According to r²SCAN, the tetragonal Ti2NbZn(100) surface (space group I4/mmm) (5.9 Å film) has a work function of 3.90 eV.
At the MS1 level, tetragonal GdNi4As2 (space group P4_2/mnm) shows a calculated band gap of 0.00 eV.
According to optB88-vdW, cubic IrPdCuGa (space group F-43m) has a density of states within about 0.2 eV of the Fermi level of 0.349 states/eV per atom and a mean Fermi velocity of 5.680 10⁵ m/s.
At the r²SCAN+D3(BJ) level, a free-standing 2D crystal of monoclinic Hf2ZrSe6 (space group C2/m) (2 layers) shows a mean distance to the nearest neighbour of 2.666 Å, a height between the outermost atoms of 9.352 Å and a mean spacing of the layers of 6.221 Å.
At the HISS level, the orthorhombic CaRuGa2(010) surface (space group Pnma) (10.2 Å film) (remark: doubtful: it includes the strain energy of another functional's geometry) shows a surface energy of 1.16 J/m².
At the r²SCAN+SOC level, the tetragonal Ti3TaIn2(110) surface (space group P4/mmm) (4.6 Å film) shows a surface energy of 1.73 J/m².
At the rVV10 level, a neutral Pt vacancy (next to 6 Se) in TiPt2SSe5 (space group P3m1) (36-atom cell) shows a density of states within about 0.4 eV of the Fermi level of 0.399 states/eV per atom.
At the PBEsol level, the neutral point defect V_W in triclinic Ta2WCN2 (space group P1) (36-atom cell) shows a density of states within about 0.4 eV of the Fermi level of 0.238 states/eV per atom.